[HSE06] Hf3As4 (I-43d): calculated VBM–CBM gap = 0.00 eV
[HISS] InSb3Se6 (P21/m): calculated HISS band gap = 0.83 eV, offset of the lowest direct gap above the band gap calculated with HISS = 0.00 eV
[r2SCAN] LiPd6Pb (P63/mmc): elastic shear modulus = 21 GPa, Young's modulus = 60 GPa
[r2SCAN] Ag16Ta15ReO48 (R-3): calculated VBM–CBM gap = 0.26 eV
[r²SCAN+rVV10] Sc3CoC4 (Immm), (001) surface: surface energy γ = 2.19 J/m^2
[r²SCANh] Ba2BiFeS5 (Pnma): E_f = -1.48 eV/atom
[r2SCAN] La4Sb3S (R-3m), (01-18) surface (remark: on (01−18), N next to La, H to La and Sb): r2SCAN activation energy for NH3 dissociation from the gas phase = 0.57 eV, dissociation barrier of adsorbed NH3 (r2SCAN) = 1.43 eV, energy of the NH3 dissociation transition state with the r2SCAN functional = 0.567 eV, r²SCAN co-adsorption energy of adjacent NH3 fragments = -0.41 eV
[r2SCAN] α-Fe6Ga5: Wulff shape elongation = 1.01, flatness of the minimum-surface-energy crystal shape = 1.12, fraction of the Wulff shape covered by the predominant {hkl} family = 15 %, Wulff-shape surface energy Σγ_hkl A_hkl/ΣA_hkl = 1.673 J/m^2, formation energy of a 5 nm nanoparticle = 0.065 eV/atom, sphericity of the Wulff shape = 0.96
[r2SCAN] Fe5Sn (Cmmm): calculated density = 8.36 g cm⁻³, E_compound − E_competing phases = 54 meV per atom, crystal binding energy relative to isolated atoms = 4.38 eV/atom, density of states at the Fermi energy = 0.68 per eV per atom
[r2SCAN] anticotunnite magnesium silicide, S(i) (remark: with the framework broken): single-atom sulfur binding energy in the host = 1.09 eV
[r2SCAN] Ho2Pt2O7 pyrochlore: calculated density = 10.56 g cm⁻³, E_compound − E_competing phases = -145 meV per atom
[r2SCAN] La3AuSi3 (Imm2): magnetization M = 0.00 μ_B/atom
[r²SCAN+U] LuY7Cr8Te8O48 (01-1) surface (P-1) (remark: may be polar): surface energy γ = 1.37 J/m^2
[r²SCAN+rVV10] Mg2ZnS3 (Cmc21): E_f = -1.41 eV/atom
[r2SCAN] Sr2CuSi3 (Fmmm), (111) surface: WF = 3.04 eV
[r2SCAN] Hf4N3 (10-17) surface (R-3m): WF = 2.97 eV